{"compound": "PtCoCuAl", "space_group": "P4mm", "system": "on the lattice of TiCoCuAl", "method": "r2SCAN", "N(E) within ~0.2 eV of EF [states/eV per atom]": 0.644, "average vF [10⁵ m/s]": 3.409, "spin polarisation in the vicinity of the Fermi level [%]": -44.77, "max. atomic spin moment ms [Bohr magnetons]": 1.404}